Calculated properties

bare Ru(0001), surface Ru atom (bonded to 9 Ru, and to O of the adsorbate; level with the adsorbate-free surface's top heavy atom; one of 2 alike) beside reacted Cr(CO)6 (split into C4CrO4 (on Ru) and 2 × CO (on Ru)), coverage 0.99 per nm² / r2SCAN+rVV10 (remark: other products may be lower) / d_min(Ru–Ru): 2.58 angstrom / Ru-Ru bond length (max): 2.73 angstrom / distance from surface Ru to the bonded O atom of the adsorbate: 2.24 angstrom